Calculated properties

CCSD(T)//ωB97X-D3(BJ) gives dissociative electron attachment to gas-phase RhH(CO) producing RhH⁻ and CO (remark: not checked against measurements; some of this molecule's thresholds have a large triples correction; spin-contaminated) a thermochemical threshold energy at 0 K of 1.19 eV.
LC-ωPBE-D3(BJ)/SMD//B3LYP-D4 predicts that the scission of the Si-N bond of Si(NH2)3-NH2 (a Si3N4 model cluster) by OH⁻ in aqueous solution (3 further explicit waters, etchant at 1 mol/L, associative path) (remark: this method missed its lab check; ωB97M-V's Si-N barriers are far below those from measured etch rates) has a Gibbs energy barrier at 25 °C (largest rise from the reactants or any minimum reached first) of 77.3 kJ/mol and a log10 of the Eyring rate per bond in s⁻¹ (25 °C, 1 mol/L of etchant) of -0.8.
r2SCAN+rVV10 predicts that H2 adsorbed on a full inhibitor layer of benzenethiol (bound by PhSH + NH2* → C6H5S* + NH3; 3.4 per nm²) on NH2/NH-terminated amorphous Si3N4 (4.3 NH2/nm², 4.3 NH/nm²) (1.16 nm² cell) (remark: this method missed its lab check on layers' densities and losses; one patch of a glass that a learned potential made; the slab has a lower form) has a molecular adsorption energy (negative if bound) of -0.06 eV.
ωB97M-V/C-PCM//B3LYP-D4 with no outer waters and a literature proton hydration energy predicts that [SbF(OH)3]⁻ + H2O = [SbF(OH)4]²⁻ + H⁺ (aqueous) (remark: the same calculation in ωB97M-V/SMD missed its lab check) has a pKa at 25 °C of 26.4.
HSE06 on r2SCAN geometries gives cleavage on the (100) plane of MgO (space group Fm-3m) (cut between atomic planes 2.10 Å apart, with Mg and O outermost on both sides) (remark: not checked against measurements) a relaxed work of separation (both faces together, in the 1×1 cell) of 1.974 J/m².
HSE06 hybrid DFT gives Pb_Si in zincblende GeSi (ordered model, neutral) a distance from Pb to Ge (the 4 nearest Ge) of 2.61 Å and a stretching force constant between Pb and Ge (the 4 nearest Ge) of 7.9 eV/Å².
rev-vdW-DF2//r2SCAN+rVV10 gives the reaction Ag* + NH3(g) → Ag(NH3)* at a top Ag atom (originally bonded to 4 Cl) on (100) AgCl (1.81 nm² cell) (remark: not checked against measurements; the whole slab distorted, so it may not be the real surface) a reaction energy of the ligand's uptake of -0.72 eV.
PBE0-D3(BJ) predicts that gaseous Cr(PF3)4 has an energy of the quintet relative to the singlet of 8.0 kJ/mol and an energy of the triplet relative to the singlet of 26.9 kJ/mol.
ωB97X-D3(BJ) predicts that gaseous SnMe(NH2)3⁺ (doublet, cation of: triamido(methyl)tin) has a Sn-C distance of 2.087 Å, a shortest Sn-N distance (center to ligand) of 1.956 Å, a longest Sn-N distance (center to ligand) of 2.082 Å, a smallest C-Sn-N angle of 113 degrees, a largest C-Sn-N angle of 124 degrees and a smallest N-Sn-N angle of 77 degrees.
r2SCAN meta-GGA predicts that an O atom (bonded to 1 Ga and 3 Zn; 3.20 Å from the defect) at an O vacancy (charge 0; the missing O was bonded to 1 In, 1 Ga and 2 Zn; nearest metals Ga at 1.5 Å, Zn at 1.5 Å, Zn at 2.3 Å, In at 2.7 Å and Ga at 3.4 Å) in amorphous In-Ga-Zn oxide (In:Ga:Zn = 1:3:2) (remark: such values missed their lab check; a learned potential made the glass) has a quadrupole coupling C_Q of ¹⁷O of 2.62 MHz and a field-gradient asymmetry η of 0.55.
ωB97M-V//r2SCAN+rVV10 predicts that the reaction C2H2(g) → C2H2* (addition to dangling bonds; one C atom bonds to each site) at two neighbouring rebonded atoms at a step's foot (bare Si and bare Si) on otherwise H-terminated Si(001)-(2×1) with rebonded SB steps (4.73 nm² cell) (remark: not checked against measurements; one of the step's bonds has already formed) has an adsorption energy before reaction (negative if bound) of -0.87 eV.
a mean-field microkinetic model on RPBE//rev-vdW-DF2 (worse than guessing on published processes) predicts that thermally driven Ir ALD on the (111) face of iridium with Ir[MeC(NMe)2](CO)2, O2 and CH3OH dosed in that order (doses: 10 Pa for 2 s then 100 Pa for 10 s then 100 Pa for 10 s, with 5 s purges, Me-amd: N,N'-dimethylacetamidinate) (remark: this model missed its lab check; the model has no sink for the precursor's carbon, so any that stays limits growth; etching; that may be false, as this functional puts deposition too far uphill; etching may be this functional's error) has a net Ir growth per cycle (100 °C) of -39 atoms/nm², a net Ir growth per cycle (300 °C) of -12000 atoms/nm² and a net Ir growth per cycle (400 °C) of -49000 atoms/nm².
rev-vdW-DF2 predicts that the reaction Ta(HN(CH3)2)(N(CH3)2)N* → Ta(N(CH3)2)N* + HN(CH3)2* on N-terminated ε-TaN(10-11) (remark: this method missed its lab check) has an activation barrier from the adsorbed reactant of 1.25 eV.
r2SCAN meta-GGA gives interstitial O in amorphous In-Zn oxide (In:Zn = 1:5) (at a site where it rests at charge 0 as a peroxide ion, with O bonded to Zn at 1.99 Å, In at 2.21 Å, and O bonded to Zn at 2.03 Å, In at 2.20 Å, In at 2.47 Å) (remark: a learned potential made the glass; not checked against measurements, and a related check on crystals missed; one site in one model) a transition level above valence band (0/-2) of 0.45 eV.
r2SCAN+rVV10 predicts that the reaction Hf-O + NH3 → Hf-NH2 + H-O of one molecule with one Hf-O bond in HfSiO4 in non-crystalline form (at one 2.16 Å bond picked as typical, with the attacked Hf bonded to 7 O, and the leaving O to 3 Hf at angles of 90° and 147° to the bond) (remark: a learned potential made the glass; other bonds change too) has a zero-point correction to the energy of the molecule beside the bond before it reacts (relative to the free gas and the empty glass) of 0.16 eV.
r2SCAN+rVV10 gives an α-In2Se3-type In2S3 bilayer with AbBcA BaCcB stacking and the fourfold-coordinated cations of both layers away from the interface (sites lettered from the bottom, anions in capitals, doped by two symmetric gates, carriers at 300 K, atoms held fixed, steps are vacuum above minus below, each extrapolated to the plane midway between the outermost atoms) (remark: this method missed its lab check) an electrostatic potential step with 3×10¹³ electrons per cm² of 1.8 mV.